LiNbO3-type ZnGeO₃ (R3c, no. 161) by r²SCAN -> volumetric mass density 6.48 g/cm3, energy relative to competing phases 81 meV atom⁻¹, cohesive energy E_c 4.43 eV atom⁻¹
Ba₄CoO₆ (R-3c, no. 167) by r²SCAN+rVV10 -> volumetric mass density 6.45 g/cm3, cohesive energy E_c 5.24 eV atom⁻¹
Gd₁₅Bi₁₆ScO₄₈ (R3, no. 146) by r²SCAN -> volumetric mass density 8.60 g/cm3, energy relative to competing phases 87 meV atom⁻¹, cohesive energy E_c 5.42 eV atom⁻¹
V₅GaC₂ (Immm, no. 71) by r²SCANh -> volumetric mass density 6.46 g/cm3, energy relative to competing phases 57 meV atom⁻¹
Cd₂GeSiP₄ (I-4, no. 82) by r²SCAN+rVV10 -> volumetric mass density 4.31 g/cm3, energy relative to competing phases 0 meV atom⁻¹, cohesive energy E_c 3.43 eV atom⁻¹
Fe₂P₅O₁₆ (P2/c, no. 13) by r²SCAN -> volumetric mass density 2.79 g/cm3, energy relative to competing phases 32 meV atom⁻¹, cohesive energy E_c 5.23 eV atom⁻¹, electronic DOS g(E_F) 0.15 per eV per atom
Tb₂Pd₅Ge₂ (P4/mmm, no. 123) by r²SCAN -> volumetric mass density 10.36 g/cm3, energy relative to competing phases 7 meV atom⁻¹, electronic DOS g(E_F) 0.31 per eV per atom
V₁₅AsP₆₄ (C2, no. 5) by r²SCAN -> volumetric mass density 3.50 g/cm3, energy relative to competing phases 24 meV atom⁻¹, cohesive energy E_c 4.01 eV atom⁻¹, electronic DOS g(E_F) 0.11 per eV per atom
CrTi₁₅N₈ (Imm2, no. 44), NSP calculation by r²SCAN -> volumetric mass density 5.05 g/cm3, cohesive energy E_c 6.05 eV atom⁻¹, electronic DOS g(E_F) 0.483 per eV per atom
mullite-type Bi₂Fe₂Al₂O₉ by r²SCAN -> volumetric mass density 6.22 g/cm3, energy relative to competing phases 32 meV atom⁻¹, cohesive energy E_c 5.17 eV atom⁻¹
BaAu₂O₄ (I4₁/a, no. 88) by r²SCAN -> volumetric mass density 9.19 g/cm3, energy relative to competing phases -227 meV atom⁻¹, cohesive energy E_c 4.11 eV atom⁻¹
LaRh₂B₂N (I4/mmm, no. 139) by r²SCAN -> volumetric mass density 8.36 g/cm3, energy relative to competing phases -32 meV atom⁻¹, cohesive energy E_c 6.39 eV atom⁻¹, electronic DOS g(E_F) 0.15 per eV per atom
MgAgAs-type PrNiBi by r²SCAN -> volumetric mass density 9.28 g/cm3, energy relative to competing phases 89 meV atom⁻¹
Mg₃WO₆ (P2₁/c, no. 14) by r²SCAN+rVV10 -> volumetric mass density 5.79 g/cm3, energy relative to competing phases 61 meV atom⁻¹, cohesive energy E_c 5.86 eV atom⁻¹
BaTiV₂O₈ (P-3m1, no. 164) by r²SCAN -> volumetric mass density 3.69 g/cm3, energy relative to competing phases -14 meV atom⁻¹, cohesive energy E_c 6.21 eV atom⁻¹
CeScSi-type TbTiGe by r²SCAN -> volumetric mass density 7.28 g/cm3, energy relative to competing phases -52 meV atom⁻¹, electronic DOS g(E_F) 0.45 per eV per atom
WMo2O8 (Cmmm) by r²SCAN+rVV10 -> volumetric mass density 5.76 g/cm3, energy relative to competing phases 43 meV atom⁻¹, cohesive energy E_c 6.09 eV atom⁻¹, electronic DOS g(E_F) 0.25 per eV per atom
Ba₃In₂O₅Te (Pmma, no. 51), NSP calculation by r²SCAN -> volumetric mass density 6.48 g/cm3, cohesive energy E_c 4.78 eV atom⁻¹
CdI2-type HfSe₂ by r²SCAN+rVV10 -> volumetric mass density 7.38 g/cm3, energy relative to competing phases -212 meV atom⁻¹, cohesive energy E_c 5.58 eV atom⁻¹ [measured: density 7.46 g/cm³]
TiGa₃ (Pm-3m, no. 221) by r²SCAN -> volumetric mass density 6.92 g/cm3, energy relative to competing phases 72 meV atom⁻¹, cohesive energy E_c 3.63 eV atom⁻¹, electronic DOS g(E_F) 0.56 per eV per atom
SrTi2O5 (Cmcm) by r²SCAN -> volumetric mass density 4.48 g/cm3, energy relative to competing phases 65 meV atom⁻¹, cohesive energy E_c 6.50 eV atom⁻¹
Rb2NaSbSe4 (I-42m) by r²SCAN+rVV10 -> volumetric mass density 4.19 g/cm3, energy relative to competing phases -9 meV atom⁻¹, cohesive energy E_c 3.04 eV atom⁻¹
SrGdBi (I4/mmm, no. 139) by LDA -> volumetric mass density 7.83 g/cm3, energy relative to competing phases 13 meV atom⁻¹, electronic DOS g(E_F) 0.99 per eV per atom
Pd3Au2Bi (P-3m1) by r²SCAN -> volumetric mass density 14.56 g/cm3, energy relative to competing phases 20 meV atom⁻¹, cohesive energy E_c 3.72 eV atom⁻¹, electronic DOS g(E_F) 0.40 per eV per atom
Pd₂AuHg (Fm-3m, no. 225) by r²SCAN -> volumetric mass density 15.03 g/cm3, energy relative to competing phases -14 meV atom⁻¹, cohesive energy E_c 3.23 eV atom⁻¹, electronic DOS g(E_F) 0.30 per eV per atom
InRhO3 (Pnma) by r²SCAN -> volumetric mass density 7.99 g/cm3, energy relative to competing phases 47 meV atom⁻¹, cohesive energy E_c 4.58 eV atom⁻¹
Tl₄Pt₄O₁₃ (F-43m, no. 216), NSP calculation by r²SCAN -> volumetric mass density 11.36 g/cm3, cohesive energy E_c 4.03 eV atom⁻¹
Bi₃SbSe₆ (P2₁/m, no. 11) by r²SCAN+rVV10 -> volumetric mass density 6.93 g/cm3, energy relative to competing phases 23 meV atom⁻¹, cohesive energy E_c 3.02 eV atom⁻¹
Pt₇Au (Fm-3m, no. 225) by r²SCAN -> volumetric mass density 20.89 g/cm3, energy relative to competing phases 32 meV atom⁻¹, cohesive energy E_c 5.37 eV atom⁻¹, electronic DOS g(E_F) 1.45 per eV per atom
Sc₂CdN (Cmcm, no. 63) by r²SCAN -> volumetric mass density 5.44 g/cm3, cohesive energy E_c 4.69 eV atom⁻¹, electronic DOS g(E_F) 0.50 per eV per atom
Ba2Hf7O16 (R-3) by r²SCAN+rVV10 -> volumetric mass density 9.22 g/cm3, energy relative to competing phases 49 meV atom⁻¹, cohesive energy E_c 7.63 eV atom⁻¹
RhSnTe (Pbca, no. 61) by r²SCAN -> volumetric mass density 8.68 g/cm3, energy relative to competing phases 8 meV atom⁻¹, cohesive energy E_c 4.18 eV atom⁻¹